Calculated properties

- CuAu-ordered GaAlN2 (#115): G0W0 with spin-orbit coupling theoretical VBM–CBM gap 4.67 eV